* TaNbC2 (P-6m2), under +1.5% of biaxial strain in the (0001) plane: DFT-PBE lattice constant a 3.101 Å, lattice constant c 11.43 Å
* Ga2AlP3 (Imm2): DFT-PBEsol lattice constant a 3.854 Å, lattice constant b 11.56 Å, lattice constant c 5.446 Å, density 3.550 g/cm³, mean distance to the nearest neighbour 2.357 Å, shortest distance between two atoms 2.355 Å
* In3GaPSb3 (Pmm2): DFT-PBEsol lattice constant a 4.420 Å, lattice constant b 4.428 Å, lattice constant c 12.52 Å
* matlockite-type BaFCl (P4/nmm): DFT-PBEsol lattice constant a 4.365 Å, lattice constant c 7.202 Å; vs expt.: a = 4.39, c = 7.23 Å (E0_1 type)
* Sn2SbCl (R-3m), Te on the Sb site (Te_Sb), substitution level 1/7: DFT-PBEsol lattice constant a 4.434 Å, lattice constant c 20.47 Å, mean distance from the doped site to its 6 nearest neighbours 3.138 Å, change in volume per atom 0.572 %
* SnSiGe2 (P3m1): DFT-PBEsol lattice constant a 4.118 Å, lattice constant c 6.791 Å
* RhCo2 (P-6m2), Au on the Co site (Au_Co) (site 3 of 5), doped with 4.17% gold: DFT-PBE lattice constant a 2.632 Å, lattice constant c 25.04 Å, mean distance from the doped site to its 12 nearest neighbours 2.654 Å, change in volume per atom 1.525 %
* CdSnI3Br (Cm): rev-vdW-DF2 lattice constant a 13.88 Å, lattice constant b 4.302 Å, lattice constant c 7.559 Å, density 5.185 g/cm³, mean distance to the nearest neighbour 2.968 Å, β of the conventional cell 101.0 °